Simulation summary

Ta3N5 in non-crystalline form, one H2 molecule, static structure, most stable location in one simulation box, center-to-nearest-atom distance in undisturbed glass: 2.44 Å, shortest contact: H···N 2.24 Å by r²SCAN+rVV10 (remark: a learned potential made the glass; for the intact gas, which may also react with the glass) -> Bader charge of the molecule -0.02 e, bond length in the molecule 0.763 Å, largest displacement of an atom of the glass 0.07 Å, strain energy of the glass 0.03 eV
bare monoclinic HfO2(-111), surface Hf atom (bonded to 6 O, and to N of the adsorbate; 0.8 Å below the adsorbate-free surface's top heavy atom; one of 2 alike) beside intact adsorbed SiH2(NHtBu)2, coverage 0.76 per nm² by HSE06 ΔSCF on r²SCAN+rVV10 geometries (remark: its lab check passed, but had no case like this; at best metastable, as a reacted form is lower; less sure for a transition metal in a compound) -> core-level Hf 4f7/2 binding-energy shift (relative to the substrate's own line) -0.02 eV
otherwise H-covered Ge(001)-2×1, reaction SiH2Cl2(g) → SiHCl2* + H* (dissociative adsorption; SiHCl2 goes to the Sn atom and H to the Ge atom) at the two atoms of one dimer (bare Ge and bare Sn), 2.56 nm² cell by r²SCAN+rVV10 (remark: not checked against measurements; one fragment hasn't reached its own site; other bonds change too; the product isn't quite the equation's) -> reaction energy (from the separated reactants to the product) -0.56 eV
a-Al2O3 on a-In3GaZn2O8, Ga atom (bonded to 4 O at 1.83 to 1.87 Å; 2.6 Å from the defect's centre; 6.1 Å into the amorphous In3GaZn2O8 from the interface) at an O vacancy (charge 0; 6.8 Å into the amorphous In3GaZn2O8 from the interface) in a stack by r²SCAN ΔSCF on HSE06 geometries (remark: atoms' shifts narrowly missed their lab check; one small model of the interface; includes a wider rearrangement of the stack; atoms move off their sites) -> core-level Ga 2p binding-energy shift (relative to the same atom without the defect) -0.54 eV
F-terminated bixbyite Y2O3(111) (3.1 F nm⁻²), top Y atom (originally bonded to 3 O and 3 F) carrying 3 I (the surface has 3 F fewer), cell area 1.94 nm² by r²SCAN+rVV10 (remark: a state may be metastable) -> Bader charge of the Y atom 2.09 e, total Bader charge of the ligands -2.16 e, outward displacement of the Y atom 0.09 Å, length of the Y atom's shortest bond to the surface 2.15 Å, number of the Y atom's remaining bonds to the surface 3
amorphous 3:1:1 indium-gallium-zinc oxide, O atom (bonded to 3 In and 1 Zn; 2.92 Å from the defect) at interstitial H (charge -1; as H on metal; nearest metals In at 1.9 Å, In at 2.2 Å, Ga at 2.8 Å, Zn at 2.9 Å and In at 2.9 Å) by HSE06 on r²SCAN geometries (remark: such values missed their lab check; a learned potential made the glass; usually not the lowest form at this charge) -> quadrupole coupling C_Q of ¹⁷O -2.26 MHz
a free-standing (110) film of 6 cation layers cut from tetragonal (P42/nmc) ZrO2, indexed on a 3.6 × 3.6 × 5.2 Å cell, with 2 HCl taken up on each face per 26 Å² cell by HSE06 on r²SCAN+rVV10 geometries (remark: not checked against measurements; the bare film is only metastable; it may have no barrier to the lower form; sensitive to the arrangement of H; only metastable) -> change in ionisation energy from the bare film (from the bulk band edge, mean of both faces) 0.90 eV
Si(100)-(2×1), with one OH and one H on each dimer, and every OH on the same side of the row, band of the rock of CH3 bonded to C (mixed with the C-C stretch of CH3 bonded to C; N-C stretch of CH2 bonded to C and N; the 2nd highest in wavenumber of 3 such; one mode per cell) at the reacting site after the step O-H* + Hf(NEtMe)4 → O-Hf(NEtMe)3* + HNEtMe, 1.2 nm² cell by rev-vdW-DF2 (remark: not checked against measurements; the product may have lower forms) -> infrared intensity (per cell, field normal to the surface) 25 km/mol
periclase (MgO), Rh-on-Mg substitution (Rh_Mg), charge 0, spin 1/2, about D4h symmetry, nucleus: O with 5 Mg at 2.09 to 2.13 Å and 1 Rh at 2.12 Å, 2.12 Å from the atom with the most spin, mean of 4 alike by r²SCAN on HSE06 geometries -> quadrupole coupling eQVzz/h of ¹⁷O -3.71 MHz, net spin on the atom (in its Voronoi cell) 0.003 electrons
clean GaAs(110), C atom (bonded to 3 H and C) of intact adsorbed Pt(MeCp)Me3, coverage = 0.74/nm2 by PBEsol ΔSCF on r²SCAN+rVV10 geometries (remark: its lab check passed, but had no case like this; partly dissociated, with a bond stretched by over 18%) -> core-level C 1s binding energy (from the vacuum level of the adsorbate-free surface, calibrated to one measured line) 289.86 eV
5-atom magnesium nucleus on the clean RuO2(110) surface, lowest in energy among the heaped or upright isomers by PBEsol (remark: the program warned about an electronic state; the slab's magnetism may be an artefact) -> shortest Mg-Mg distance within the cluster 2.98 Å, shortest distance to a surface O atom 2.00 Å, net Bader charge on the cluster 4.83 e, net Hirshfeld spin moment on the cluster 0.7 μB, adhesion energy against the free cluster frozen in this shape (positive if bound) 11.57 eV
aqueous conversion of [Hf(C6H6NO6)(OH)(H2O)3] (dodecahedral, singlet, ligand bound by 1 amine N and 3 carboxyl O) to [Hf(C6H6NO6)(OH)(H2O)2] (capped trigonal prismatic, singlet, ligand bound by 1 amine N and 3 carboxyl O), balanced by liquid water; ligand, in any protonation state: nitrilotriacetate by ωB97M-V/SMD//B3LYP-D4 with 12 explicit outer waters and a learned potential's vibrations (remark: not checked against measurements; unsure by about 10 kJ/mol) -> standard Gibbs energy change at 25 °C 12.0 kJ/mol
β-Ga2O3 (010) surface without adsorbates, surface Ga atom (bonded to 3 O, and to C of the adsorbate; 0.1 Å above the adsorbate-free surface's top heavy atom; one of 2 alike) beside reacted AlMe3 (split into C2H6Al (on Ga and O) and CH3 (on Ga)), coverage = 0.73/nm2 by PBEsol ΔSCF on r²SCAN+rVV10 geometries (remark: its lab check passed, but had no case like this; the surface is metastable, as it has a lower form; other products may be lower) -> core-level Ga 2p3/2 binding-energy shift (relative to the substrate's own line) -0.17 eV
breakdown of W(CH3)Cl5 already adsorbed on tungsten (110) into WCl5* and CH3* by r²SCAN+rVV10//rev-vdW-DF2 (remark: this method puts whole depositions too far uphill) -> reaction energy (each species adsorbed separately) -3.54 eV
wurtzite AlN (P63mc), C-O pair (C_N–O_N), charge +1, spin 1/2, about C1 symmetry, nucleus: Al with 3 N at 1.87 to 1.91 Å and 1 C at 1.95 Å, 1.95 Å from the atom with the most spin by HSE06 -> quadrupole coupling eQVzz/h of ²⁷Al 3.65 MHz, field-gradient asymmetry η 0.48, net spin on the atom (in its Voronoi cell) 0.028 electrons, net p spin on the atom (in its PAW sphere) 0.012 electrons, net d spin on the atom (in its PAW sphere) 0.008 electrons
I loss from SiH2I2* to give SiH2I* and I* on the Si-terminated (112) facet of tetragonal-phase MoSi2 already carrying 14.5 F adatoms per nm², A = 1.24 nm² by r²SCAN+rVV10//rev-vdW-DF2 (remark: the same calculation in rev-vdW-DF2 missed its lab check on clean surfaces' barriers; the surface itself rearranges; the layer rearranges into a higher form than its reference, and a lower one may exist; the layer has a lower arrangement that the search missed; may include a further rebuilding of the surface; only an estimate, as no saddle converged) -> reverse activation barrier from the separately adsorbed products 5.43 eV
SiBrCH3(ads) → CH3(ads) + SiBr(ads) on HfSi(210) (Si termination, cell axes b < c < a) by harmonic transition-state theory on optB88-vdW//rev-vdW-DF2 (remark: the same calculation in rev-vdW-DF2 missed its lab check on barriers) -> log10 of the forward rate constant in s⁻¹ (200 °C) -1.1, log10 of the forward rate constant in s⁻¹ (300 °C) 1.3, log10 of the forward rate constant in s⁻¹ (400 °C) 3.0, log10 of the backward rate constant in s⁻¹ (300 °C, per site at unit coverages) 8.5
reaction AlCpI2* → AlCpI* + I* on Al/Cu-terminated θ-CuAl2(101) by r²SCAN+rVV10//rev-vdW-DF2 (remark: the same calculation in rev-vdW-DF2 missed its lab check) -> activation barrier from the adsorbed reactant 0.00 eV, energy of the transition state relative to the gas-phase reactant -2.09 eV
amorphous SiO2 (4.1 F nm⁻²), ligand transfer F* + Si(CH3)3(NMe2) → NMe2* + SiF(CH3)3, which hands NMe2 to a top Si atom (originally bonded to 3 O and 1 F), cell area 1.45 nm² by ωB97M-V//r²SCAN+rVV10 (remark: not checked against measurements; one patch of a glass that a learned potential made; the surface is metastable, as it has a lower form) -> adsorption energy before reaction (negative if bound) -0.58 eV, reaction energy (from the separated reactants to the separated products) -0.38 eV, reaction energy (from the separated reactants to the adsorbed products, before desorption) -0.61 eV, desorption energy of the gaseous product 0.23 eV
4H-SiC, pair made of a vanadium-on-Si substitution and an interstitial H atom, 4H polytype, charge -2, spin 1, on the quasi-cubic site of Si, about Cs symmetry, nucleus: Si with 4 C at 1.82 to 1.91 Å, 3.08 Å from the atom with the most spin, mean of 2 alike by r²SCAN on HSE06 geometries (remark: the isotropic part lacks core polarization) -> isotropic ²⁹Si hyperfine coupling a -17.5 MHz, axial ²⁹Si hyperfine coupling b (A∥ = a + 2b) -0.77 MHz
amorphous HfO2 on monolayer WS2, O atom (bonded to 1 H at 0.96 Å and 3 Hf at 2.22 to 2.33 Å; bonded to the added H; 6.0 Å into the amorphous HfO2 from the interface) at interstitial H (charge +1; 5.8 Å into the amorphous HfO2 from the interface) in a stack by HSE06 ΔSCF on HSE06+D3(BJ) geometries (remark: atoms' shifts narrowly missed their lab check; one small model of the interface) -> core-level O 1s binding-energy shift (relative to the same atom without the defect) 2.43 eV
amorphous Ga-Zn mixed oxide with a molar Ga-to-Zn ratio of 5:1, O atom (bonded to 3 Ga; 3.60 Å from the defect) at interstitial H (charge -1; as a hydroxyl; nearest metals Ga at 2.3 Å, Ga at 2.4 Å, Ga at 2.6 Å, Ga at 2.7 Å and Zn at 3.1 Å) by r²SCAN (remark: such values missed their lab check; a learned potential made the glass; metals trap two of the electrons) -> quadrupole coupling C_Q of ¹⁷O 6.25 MHz, field-gradient asymmetry η 0.79
anatase TiO2 co-doped with 1 Dy on Ti and 1 F on O sites per 16 formula units, lowest-energy configuration found, zero stress, space group Pm, axes of the ideal anatase cell with a ≤ b by PBEsol (remark: the same calculation in r2SCAN+rVV10 missed its lab check; functionals give different space groups; the cell is polar, so this may be a frozen ferroelectric's response) -> soft-mode frequency along a 238 cm-1, soft-mode frequency along b 230 cm-1, soft-mode frequency along c 278 cm-1, soft-mode share of the ionic permittivity along a 0.57, soft-mode share of the ionic permittivity along b 0.35, soft-mode share of the ionic permittivity along c 0.12
C (Fd-3m), B on C's site next to Ge on C's site, charge 0, spin 1/2, about C3v symmetry, nucleus: C with 4 C at 1.52 to 1.55 Å, 5.35 Å from the atom with the most spin, mean of 3 alike by DD-PBE0 on HSE06 geometries -> isotropic ¹³C hyperfine coupling a 3.29 MHz, axial ¹³C hyperfine coupling b (A∥ = a + 2b) 1.00 MHz, net spin on the atom (in its Voronoi cell) 0.006 electrons